Task: estimate the DFT (PBE) result for the OsPtO4 (010) surface (No. 65) (9.7 Å thin film).
Answer: mean nearest-neighbor separation 1.989 Å, vertical distance between the film's topmost and bottommost nuclei 8.874 Å and shortest nearest-neighbor distance 1.941 Å

Task: estimate the DFT (PBE) result for a neutral O interstitial in Hf2S (P63/mmc) (24-atom cell).
Answer: near-Fermi-level density of states (DOS, window half-width ≈ 0.4 eV) 0.426 states/eV per atom